Computed values

[DFT-PBE] TcN (Fm-3m): formation energy from the elements = 0.50 eV/atom